Simulation summary

Compound  Symmetry  Functional  DOS within ~0.4 eV of E<sub>F</sub> [states/eV per atom]
Y<sub>5</sub>HfN<sub>6</sub>  C2/m  DFT-HSE06  0.110